Simulation summary

K2Hf3O6(O2) (P21/m) by r²SCAN0 -> net magnetization 0.00 μB per atom
KTaWSi4N8 (Pmm2) by r2SCAN -> net magnetization 0.00 μB per atom
Rb4LiSn8TeBr3Cl16 (P1, #1) by HSEsol -> net magnetization 0.00 μB per atom
Ba2LaAuO4(O2) (Pc) by r2SCAN -> net magnetization 0.00 μB per atom
CsCdBr2Cl (P4/mmm, #123) by r2SCAN -> net magnetization 0.00 μB per atom
Ag2InAlO4 (P-3m1) by r2SCAN -> net magnetization 0.00 μB per atom
Zr3TaNi2 (Fd-3m, #227) by r2SCAN -> net magnetization 0.00 μB per atom
La2NiH6 (I4/mmm, #139) by HSE06 -> net magnetization 0.00 μB per atom
CaSn4Te5 (R-3m, #166) by r²SCAN+rVV10 -> net magnetization 0.00 μB per atom
ScAlN2 (Pmc21) by r2SCAN -> net magnetization 0.00 μB per atom
FeNiB2 (Pmn2_1, #31) by r2SCAN -> net magnetization 0.00 μB per atom
CsPaI6 (R-3m, #166) by r²SCAN+rVV10 -> net magnetization 0.00 μB per atom
orthorhombic I titanium dioxide by r2SCAN -> net magnetization 0.00 μB per atom
Pb2NiO4 (P4122) by r²SCAN+U -> net magnetization 0.00 μB per atom
molybdenum disilicide (Cccm, #66) by r2SCAN -> net magnetization 0.00 μB per atom
DyPaNi2B8 (I4/mmm, #139) by r2SCAN (remark: 4f moments left out) -> net magnetization 0.00 μB per atom
Tl2Mg8Te9 (Pm-3m, #221) by r²SCAN+rVV10 -> net magnetization 0.00 μB per atom
H12B3P2N (Amm2) by r²SCAN+rVV10 -> net magnetization 0.00 μB per atom
Ta2NbRh (Fm-3m, #225) by revTPSS -> net magnetization 0.00 μB per atom
Ba2NiUO6 (Fm-3m, #225) by r²SCAN+U (remark: the magnetic order is undecided) -> net magnetization 0.20 μB per atom
Sc2CBr (R-3m, #166) by r2SCAN -> net magnetization 0.00 μB per atom
α-PbO2-type magnesium hydride by HSE06 -> net magnetization 0.00 μB per atom
Hf4ZrAl3C7 (P3m1) by r2SCAN -> net magnetization 0.00 μB per atom
Ba3Si4C2 (Ibam, #72) by r2SCAN -> net magnetization 0.00 μB per atom
ZnNiMnF6 (P4_2nm, #102) by r²SCAN+U -> net magnetization 0.33 μB per atom
BeScAlTiO6 (P212121) by r2SCAN -> net magnetization 0.00 μB per atom
LiTi2O3 (P4/mmm, #123) by r2SCAN (remark: the magnetic order is undecided) -> net magnetization 0.03 μB per atom
Hf6Ni5Sb8 (I-4, #82) by r2SCAN -> net magnetization 0.00 μB per atom
tungsten dinitride (P6_3/mmc, #194) by r2SCAN -> net magnetization 0.00 μB per atom
Mn3Be2Ge3 (Cmcm, #63) by r2SCAN -> net magnetization 0.00 μB per atom
NiMn5N5 (P4/nmm, #129) by r2SCAN (remark: the magnetic order is undecided) -> net magnetization 0.00 μB per atom
Gd2Ni2O7 (Fd-3m, #227) by r2SCAN (remark: the magnetic order is undecided) -> net magnetization 0.00 μB per atom